Computed values

When the reaction Ti(N(CH3)2)2(C2H5)Cl* + H* → Ti(N(CH3)2)2Cl* + C2H6* on Al-terminated γ-TiAl(110) is calculated with harmonic transition-state theory on rev-vdW-DF2 (remark: this method missed its lab check on barriers), the log10 k<sub>fwd</sub> (s⁻¹ per site, unit coverages) at 200 °C is 1.8, the log10 k<sub>fwd</sub> (s⁻¹ per site, unit coverages) at 300 °C is 4.0, the log10 k<sub>fwd</sub> (s⁻¹ per site, unit coverages) at 400 °C is 5.5 and the common logarithm of the rate constant of the back reaction in s⁻¹ per site, at 300 °C and unit coverages is -1.4.
We ran r²SCAN + T-matrix and Boltzmann transport on Al on Zn's site in ZnInGaO4 [R3m] (ordered model, charge +1, no free-carrier scattering, 1e20 defects/cm³) (remark: this method missed its lab check on dopants that give free carriers; the defect's scattering is probably a little low; the real, disordered material conducts heat much less well) and found that its mean phonon relaxation rate due to defect scattering at 0.5 THz is 0.010 ns⁻¹, its mean phonon relaxation rate due to defect scattering at 1 THz is 0.15 ns⁻¹, its mean phonon relaxation rate due to defect scattering at 1.5 THz is 0.91 ns⁻¹, its mean phonon relaxation rate due to defect scattering at 2 THz is 3.3 ns⁻¹, its mean phonon relaxation rate due to defect scattering at 3 THz is 19 ns⁻¹ and its mean phonon relaxation rate due to defect scattering at 4 THz is 37 ns⁻¹.
When atomic oxygen adsorbed on the (0001) surface of Ru (ruthenium) [P6<sub>3</sub>/mmc] (unreconstructed, with the B step (close-packed, with a triangular microfacet), on the vicinal (01-19) surface with terraces 10.5 Å wide on average, between A and B steps in turn, one O per 8.1 Å of step, with O at the step, bonded to 1 Ru of the step's edge, 1 Ru of the terrace and 2 Ru of the step's foot) is calculated with PBEsol (remark: not checked against measurements; on a coarse k-mesh; may be a saddle), the relative energy ΔE with respect to the preferred site at the step is 1.08 eV.
We ran ωB97M-V/SMD//B3LYP-D4 on the first reaction intermediate formed when H<sub>3</sub>PO<sub>4</sub> breaks the Si-N bond of Si(NH<sub>2</sub>)<sub>3</sub>-NHBH<sub>2</sub> (a model cluster for SiBN) in water (3 further explicit waters, etchant at 1 mol/L, associative path; at this point: adduct) and found that its Wiberg bond index (WBI) for the Si-N bond to the departing group is 0.69, its partial charge on the central Si from IAO population analysis is 1.76 e, its leaving N atom charge (IAO) is -0.94 e and its Wiberg bond order of the new Si–O bond is 0.66.
When a C atom (bonded to H, 2 C and Mg; one of 2 alike) of intact adsorbed MgCp2 on non-crystalline Al<sub>2</sub>O<sub>3</sub> carrying 7.2 OH per nm² of surface (coverage 0.90 per nm²) is calculated with r²SCAN ΔSCF on r²SCAN+rVV10 geometries (remark: not checked against measurements; one small patch, and a learned potential made the glass; the surface is metastable, as it has a lower form; partly dissociated, with a bond stretched by over 18%; a bond of the surface opens), the C 1s XPS chemical shift vs. C bonded to H, 2 C and Mg in gaseous Cp2Mg is -2.06 eV, the initial-state part of the C 1s shift (relative to C bonded to H, 2 C and Mg in gaseous MgCp2) is -1.05 eV and the final-state (screening) part of the C 1s shift (relative to C bonded to H, 2 C and Mg in gaseous MgCp2) is -1.01 eV.
When the gas-phase ion-pair formation e⁻ + MoCp2Me → MoCpMe⁺ + Cp⁻ + e⁻ is calculated with ωB97M-V//ωB97X-D3(BJ) (remark: not checked against measurements), the 0 K thermochemical threshold energy is 8.57 eV.
When the gas-phase EI fragmentation pathway PH(SiH<sub>3</sub>) + e⁻ → P(SiH<sub>3</sub>) + H⁺ + 2e⁻ is calculated with B2GP-PLYP-D3(BJ)//ωB97X-D3(BJ) (remark: not checked against measurements), the 0 K thermochemical threshold energy is 16.75 eV.
When the band of the antisymmetric deformation of CH3 bonded to Si (2 modes per cell) at the reacting site after the step O-H* + SiMe2(NMe2)2 → O-SiMe(NMe2)2* + CH4 on α-cristobalite SiO<sub>2</sub>(101) with a single-silanol density of 4.9 nm⁻² (1.6 nm² cell) is calculated with r²SCAN+rVV10 (remark: not checked against measurements; the product may have lower forms), the infrared band strength per cell for out-of-plane polarisation is 2.9 km/mol.
When L12 ScPd<sub>3</sub> is calculated with PBEsol + Boltzmann transport (remark: the same calculation in r2SCAN missed its lab check), the phonon-limited electrical resistivity at 295 K is 11.4 μΩ-cm, the phonon-limited electrical resistivity at 373 K is 14.7 μΩ-cm and the phonon-limited electrical resistivity at 673 K is 25.9 μΩ-cm.
When the gas-phase reaction W(NEt2)6 + NH3 → W(NH2)(NEt2)5 + HNEt2 is calculated with PBE0-D3(BJ) (remark: not checked against measurements), the ΔH(298 K) of reaction is -22.3 kJ/mol and the ΔS(298 K, 1 bar) for the reaction is 66 J/(mol K).
When a (001)-oriented polar orthorhombic Hf<sub>0.5</sub>Zr<sub>0.5</sub>O<sub>2</sub> film (space group Pca2_1) between two short-circuited IrAl(110) electrodes (8 cation planes thick, ordered alloy, CsCl-type IrAl strained to fit the film, abrupt single-domain model, polarization counted from cubic fluorite) is calculated with HSE06 band edges on the r²SCAN+rVV10 line-up (remark: this method missed its lab check), the electron barrier Φ<sub>e</sub> at the interface with negative bound polarization charge is 2.66 eV, the electron Schottky barrier height with polarization pointing toward the interface is 2.65 eV, the hole barrier height for polarization directed away from the interface is 3.12 eV and the p-type SBH (polarization into the interface) is 3.13 eV.
We ran r²SCAN+rVV10 on GaMe3 adsorbed on fluorinated bixbyite Y2O3(111), with 3.1 bridging F per nm² (coverage 0.52 per nm², intact) and found that its shortest bond from adsorbate C to surface Y is 2.74 Å, its shortest bond from adsorbate Ga to surface O is 1.97 Å, its largest change in Ga-C bond length on adsorption is 0.088 Å and its largest change in C-H bond length on adsorption is 0.012 Å.
When the conversion of H<sub>2</sub>O and Si(SiH<sub>3</sub>)<sub>3</sub>(OSiH<sub>3</sub>) to Si(OH)(SiH<sub>3</sub>)<sub>2</sub>(OSiH<sub>3</sub>) and SiH<sub>4</sub> in an aqueous medium (undissociated molecules at 1 mol/L in pure water, no explicit solvent) is calculated with ωB97M-V/SMD//B3LYP-D4 (remark: checked against only a few measurements), the ΔG at 25 °C is -99.6 kJ/mol and the electronic reaction energy ΔE is -83.4 kJ/mol.
When the etch step (*Si)2(*SiH)Si(OH) + H2O(g) + H2O(g) → (*Si)2Si(OH)2 + *SiH2 + H2O(g) (H2O breaking the Si-Si dimer bond, with a second H2O as the proton's relay) on (2×1)-reconstructed Si(100) with OH/H-capped dimers (one of each per dimer), every OH on the same side of the row (1.18 nm² cell) is calculated with RPBE//r²SCAN+rVV10 (remark: not checked against measurements), the total binding energy of the two co-adsorbed molecules before reaction (negative if bound) is -0.65 eV, the ΔE (separated reactants → separated products) is -0.29 eV, the final-state energy before desorption, relative to the separated reactants is -0.23 eV and the desorption energy of the volatile product is -0.06 eV.
We ran r²SCAN+rVV10 on Ba-doped monoclinic Hf<sub>0.75</sub>Zr<sub>0.25</sub>O<sub>2</sub> (P21/c) with Ba on 3.12% of cation sites and charge-compensating vacancies on 1.56% of O sites (stress-free, one quasi-random Hf23Zr8BaO63 cell) and found that its effective coordination number (ECN) of O is 3.4 and its average bond length of O is 2.130 Å.
When the aqueous cleavage of the B-N bond of B(OH)2-NHBH2 (a cluster model of boron nitride) by water (3 further explicit waters, in pure water, associative path) is calculated with ωB97M-V/SMD//B3LYP-D4 (remark: this method missed its lab check), the ΔE<sub>elec</sub> of the reactant complex vs. separated reactants is -25.8 kJ/mol, the electronic energy change from the separated reactants to the first transition state (forming the B-O bond) is 3.6 kJ/mol, the electronic energy ΔE of the addition intermediate referenced to the free reactants is -0.9 kJ/mol, the ΔE<sub>el</sub>(TS2, B–N cleavage + 4 H transfers) vs. separated reactants is 65.6 kJ/mol and the electronic energy of the exit-channel complex relative to the separated-reactant asymptote is -55.3 kJ/mol.